Calculated properties

| compound | system | theory | remark | smallest-magnitude principal value of the ²⁹Si hyperfine tensor [MHz] | ²⁹Si hyperfine parameter A_2 (principal values ordered by magnitude) [MHz] | largest-magnitude principal value of the ²⁹Si hyperfine tensor [MHz] |
|---|---|---|---|---|---|---|
| 4H-carborundum | vanadium on the Si site paired with F on the C site, 4H polytype, charge +2, spin 1, on the hexagonal site of C and the quasi-cubic site of Si, about C1 symmetry, nucleus: Si with 4 C at 1.87 to 1.90 Å, 3.14 Å from the atom with the most spin, mean of 2 alike | hybrid DFT (HSE06) | the isotropic part lacks core polarization | -14.1 | -14.3 | -17.9 |
| Si (elemental silicon) | S_{Si}–As_{Si} pair, charge 0, spin 1/2, about Cs symmetry, nucleus: Si with 4 Si at 2.36 to 2.37 Å, 5.88 Å from the atom with the most spin, mean of 2 alike | hybrid DFT (HSE06) | the cell is far too small for this state; the isotropic part lacks core polarization | -19.7 | -19.9 | -21.2 |